[r²SCAN] Zr5Ge3 in Pnma: formation energy from the elements = -0.83 eV per atom